transition-state theory on r2SCAN+rVV10 run on amorphous Si3N4 with 4.3 NH2 and 4.3 NH per nm², (cyclopentadienyl)tris(dimethylamido)hafnium adsorbed on a full inhibitor layer of butanoic acid (bound by nPrCOOH + NH2* → C4H7O2* + NH3; 4.3 per nm²), less one molecule per cell,, 1.16 nm² cell (remark: not checked against measurements; one patch of a glass that a learned potential made; the slab has a lower form; with estimated vibrations) finished: activation energy for molecular desorption from the Arrhenius equation at 250 °C = 0.77 eV, log10(A_des / s⁻¹) for molecular desorption at 250 °C = 19.1, log10(k_des/s⁻¹) for molecular desorption at 250 °C = 11.7, log10(k_des/s⁻¹) for molecular desorption at 350 °C = 12.9
r2SCAN run on amorphous InGaZnO4, In atom (bonded to 6 O; 3.95 Å from the defect) at an O vacancy (charge 0; the missing O was bonded to 1 In, 1 Ga and 2 Zn; nearest metals In at 1.7 Å, Ga at 1.7 Å, Zn at 2.4 Å, Zn at 2.8 Å and In at 3.6 Å) (remark: not checked against measurements; a learned potential made the glass; with the core hole its sign may differ) finished: initial-state In 1s core-level binding energy shift relative to the In average in the defect-free film = -0.13 eV, initial-state In 1s core-level binding energy shift relative to the same atom in the defect-free structure = 0.06 eV